Simulation summary

Task: estimate the r2SCAN+rVV10 with HSE06 band edges result for I-42m Cu2HgGeS4(001) on P4/nmm NdOBr(001) (remark: 4f levels left out).
Answer: valence offset (film less substrate) 2.33 eV and conduction offset (film less substrate) -2.08 eV

Task: estimate the r2SCAN+rVV10 with dielectric-dependent hybrid r2SCAN band edges result for a tetragonal AlInP2 (100) [zincblende (110)]/tetragonal Ga2AsP (112) [zincblende (110)] junction, fit 4 (remark: not checked against measurements).
Answer: valence offset (film less substrate) -0.47 eV and conduction offset (film less substrate) 0.06 eV

Q: What does r2SCAN+rVV10 with HSE06 band edges give for a tetragonal SnO2 (100)/rhombohedral KLaO2 (0001) junction?
A: The valence offset (film less substrate) is -2.88 eV and the conduction offset (film less substrate) is -5.16 eV.

Q: What does r2SCAN+rVV10 with dielectric-dependent hybrid r2SCAN band edges give for a tetragonal InGaAs2 (112) [zincblende (110)]/tetragonal AlInAs2 (112) [zincblende (110)] junction, fit 2 (remark: not checked against measurements)?
A: The valence offset (film less substrate) is 0.33 eV and the conduction offset (film less substrate) is -0.67 eV.

Q: What does r2SCAN+rVV10 with HSE06 band edges give for a hexagonal MoTe2 (0001)/tetragonal AcOBr (001) junction?
A: The valence offset (film less substrate) is 2.39 eV and the conduction offset (film less substrate) is -1.59 eV.

Task: estimate the r2SCAN+rVV10 with HSE06 band edges result for R-3m GeSb2Te4(0001) on I41/a CaMoO4(001).
Answer: valence offset (film less substrate) 3.56 eV

Task: estimate the r2SCAN+rVV10 with HSE06 band edges result for a trigonal HfS2 (0001)/orthorhombic GeSe (100) junction.
Answer: valence offset (film less substrate) -1.43 eV and conduction offset (film less substrate) -0.92 eV

Q: What does r2SCAN+rVV10 with HSE06 band edges give for a rhombohedral NaScO2 (0001)/hexagonal BN (0001) junction?
A: The valence offset (film less substrate) is 3.04 eV and the conduction offset (film less substrate) is 3.31 eV.

Q: What does r2SCAN+rVV10 with HSE06 band edges give for R-3m CsICl2(11-20) on I41/amd HfSiO4(101)?
A: The valence offset (film less substrate) is 0.23 eV and the conduction offset (film less substrate) is -3.86 eV.

Q: What does r2SCAN+rVV10 with HSE06 band edges give for an orthorhombic Gd3NbO7 (100)/cubic Cs2TeCl6 (110) junction (remark: 4f levels left out)?
A: The valence offset (film less substrate) is -0.44 eV and the conduction offset (film less substrate) is 0.63 eV.

Q: What does r2SCAN+rVV10 with HSE06 band edges give for a trigonal SrMg2N2 (10-11)/trigonal B2O3 (01-11) junction?
A: The valence offset (film less substrate) is 4.37 eV and the conduction offset (film less substrate) is -1.20 eV.

Task: estimate the r2SCAN+rVV10 with HSE06 band edges result for a trigonal Ge2Sb2Te5 (0001)/orthorhombic Sc2S3 (001) junction.
Answer: valence offset (film less substrate) 0.92 eV and conduction offset (film less substrate) -0.68 eV